Formula	Space group	Case	Method	Remark	Result	experiment
Zr8Ni2AlGa	P422	-	r2SCAN	-	density of electronic states g(E) within roughly 0.4 eV on either side of the Fermi level 1.198 states/eV per atom; energy of mixing ΔE_mix (reference states: Zr4NiAl and Zr4NiGa, both in space group P4/mcc) -1.177 meV per atom	-
Mg2YCu2Ge2	R-3m	-	r2SCAN	-	volume 17.8 Å3/atom	-
2H-NbSe2	P63/mmc	Cl substituting for Se, 1 in 16	r2SCAN	doubtful: it includes the strain energy of another functional's geometry	substitution energy E_sub -1.11 eV	-
MgCd3Se3Te	P3m1	Br substituting for Se (site 3 of 3), 1 in 12	LDA	-	calculated ε(lowest unoccupied) − ε(highest occupied) 0.000 eV	-
LiCaAs(001) surface	Pnma	11.8-Å-thick slab	LDA	-	electron affinity 2.15 eV	-
WRh3(10-10) surface	P63/mmc	14.1-Å-thick slab	HSE06	-	calculated E_g 0.00 eV	-
TiPt9Pd2	P4/mmm	nickel-for-palladium substitution (NiPd), 1 in every 4 substituted	r2SCAN	-	substitution energy E_sub -0.02 eV	-
Sc5Sb4S(100) surface	I4/mmm	6.0-Å-thick slab	r2SCAN	-	work function Φ 3.96 eV	-
La2Pd6B	R-3m	(0001) surface, 10.3 Å film	PBEsol	-	density of electronic states g(E) within roughly 0.2 eV on either side of the Fermi level 0.320 states/eV per atom	-
LaZnGe	I-4m2	-	WC	-	calculated E_g 0.00 eV	-
Ti4CN3(010) surface	P2/c	12.0-Å-thick slab	MACE-MPA-0 (machine-learned potential)	-	surface energy σ 2.73 J m⁻²	-
BaSrCdAs2	Cmc21	(100) surface, 4.5 Å film	r²SCAN+D3(BJ)-ATM	-	calculated direct band gap 1.086 eV	-
Fe10B4GaGe	I422	-	PBEsol	-	density of electronic states g(E) within roughly 0.4 eV on either side of the Fermi level 0.883 states/eV per atom; spin polarization ratio near the Fermi energy -42.38 %; maximum local spin moment 2.061 μB; energy of mixing ΔE_mix (reference states: Fe5B2Ga and Fe5B2Ge, both in space group I4/mcm) -0.409 meV per atom	-
ZnInNO	Pmc21	neutral vacant indium site (VIn), 32-atom simulation cell, with respect to the elemental phases	HSE06	doubtful: it includes the strain energy of another functional's geometry	formation energy E_f 6.10 eV	-
Al2O3(10-10) surface	P63/mmc	7.8-Å-thick slab	HSE06	-	surface energy σ 1.48 J m⁻²	Al2O3 (phase not stated): mean surface energy = 0.905 J/m² (face)
CsK2InBr4	I4/mmm	-	r²SCAN+rVV10	-	formation energy -1.79 eV per atom	-